First-principles data

With hybrid DFT (HSE06), we obtain for the point defect Al_i^0 in CaRhAl11 (P-1, #2) (26-atom host supercell) a density of states within about 0.4 eV of the Fermi level of 0.330 states/eV per atom.

Calculations on Zn2PAt(110) surface (I-42d, #122) (8.5 Å thick layer) with hybrid DFT (HSE06) yield an ionization energy of 6.15 eV.

With BEEF-vdW, we obtain for Ti3TaNb(110) surface (C2/m, #12) (6.4 Å thick layer) (remark: doubtful: it includes the strain energy of another functional's geometry) a surface energy of 2.17 J/m2.

With DFT (PBEsol), we obtain for Ti2RhN(11-20) surface (R-3m, #166) (8.7 Å thick layer) a calculated band gap of 0.00 eV.

Calculations on the point defect Pt_Al in alpha-Al2O3 (1 of 16 replaced) with DFT (PBEsol) yield a net spin moment of the cell of 0.999 μB and a largest spin moment on one atom of 0.580 μB.

With hybrid DFT (HSE06), we obtain for ordered InP0.375Sb0.625 (Cm, #8) a calculated gap between filled and empty levels of 0.000 eV.

With hybrid DFT (HSE06), we obtain for Hf2Rh2Au(100) surface (P4/mbm, #127) (3.7 Å thick layer) a calculated band gap of 0.00 eV.

With DFT (LDA), we obtain for ZrSnO4 (C2/c, #15) (remark: doubtful: it includes the strain energy of another functional's geometry) a formation energy of -2.80 eV/atom.

With PBEsol+DMFT, we obtain for Nb4N5(100) surface (I4/m, #87) (3.4 Å thick layer) a largest lasting moment of a d shell in the paramagnet of 0.088 μB, a largest instantaneous moment of a d shell of 1.551 μB and a mass enhancement of the quasiparticles of 1.068.

With rVV10, we obtain for a neutral S-on-Pt antisite (site 2 of 3) in VPt3SSe7 (Pm) (24-atom cell) a density of states within about 0.4 eV of the Fermi level of 0.360 states/eV per atom, a spin polarisation near the Fermi level of 42.60 %, a net spin moment of the cell of 2.669 μB and a largest spin moment on one atom of 1.301 μB.

With PET-OMat-S (machine-learned potential), we obtain for K2VBr6 (Fm-3m, #225) a volume of 32.4 Å³/atom.

Calculations on a neutral Po vacancy in K2Po (Fm-3m) (24-atom cell, Po-rich) with DFT (r2SCAN) yield a formation energy of 3.80 eV.

With DFT (r2SCAN), we obtain for the point defect V_Ge^0 (next to 2 Ge, 1 Mo and 5 Pt) in MoPt2SiGe2 (Pmc21, #26) (24-atom host supercell) a mean outward shift of the defect site's first shell of neighbours of -0.051 Å and a largest shift of a host atom of 0.111 Å.

With DFT (r2SCAN), we obtain for Y5Bi4Se (I4/m) a lattice constant a of 9.822 Å and a lattice constant c of 6.239 Å.

Calculations on the point defect Ge_Ti^0 (11-fold site) in Ti5Ge2Sb (I4/mcm, #140) (32-atom host supercell) with DFT (PBEsol) (remark: doubtful: it relaxed to a cell whose proportions differ from the given one's by over 8%) yield a density of states within about 0.4 eV of the Fermi level of 0.928 states/eV per atom.

With DFT (PBEsol), we obtain for FeNiPt5 (Imm2) a density of 18.44 g/cm³, a mean distance to the nearest neighbour of 2.658 Å, a lattice constant a of 2.706 Å, a lattice constant b of 3.779 Å, a lattice constant c of 19.19 Å and a mean distance from Ni to its 12 nearest neighbours of 2.690 Å.

Calculations on Y3Fe4Ga4(001) surface (I-43m, #217) (10.9 Å thick layer) with hybrid DFT (HSE06) yield a net magnetic moment of 0.94 μB/atom.

Calculations on ScNiAlN(100) surface (P4/nmm, #129) (8.3 Å thick layer) with DFT (r2SCAN) yield a mean distance to the nearest neighbour of 2.065 Å, a distance between the film's outermost nuclei of 7.325 Å and a shortest distance between two atoms of 1.861 Å.

With SOGGA11, we obtain for the point defect Al_Pd^0 in Sr2PdAl (R3m, #160) (28-atom host supercell) (remark: doubtful) a density of states within about 0.4 eV of the Fermi level of 0.845 states/eV per atom.

Calculations on ordered Ta1.5Nb1.5S4 (Pm, #6) with rMS-RPBEl (remark: doubtful: it includes the strain energy of another functional's geometry) yield an energy of mixing from Nb3S4 and Ta3S4 in the P63/m structure of -4.672 meV/atom.

With DFT (PBEsol), we obtain for the point defect Nb_Cd in hexagonal CdSe (with 12.5% niobium) (remark: doubtful: the moment doesn't fit the electron count, so bands are partly filled on this k-mesh) a net spin moment of the cell of 2.594 μB and a largest spin moment on one atom of 1.535 μB.

With optPBE-vdW, we obtain for the (100) surface of CaCo2As2 (P4/nmm) (6.1 Å film) a net magnetic moment of 0.00 μB/atom.

Calculations on MgPt2Al (P4/mmm) with DFT (PBEsol) yield a lowest optical phonon at the zone centre (negative if imaginary) of 76.23 cm⁻¹.

Calculations on the point defect Ca_Ba in Ba2WInO6 (Fm-3m, #225) (1 of 8 replaced) with r²SCAN+D3(BJ)-ATM (remark: doubtful: the average over energy may be far from the value at the Fermi level itself, and can even change the other way) yield a density of states within about 0.4 eV of the Fermi level of 0.575 states/eV per atom.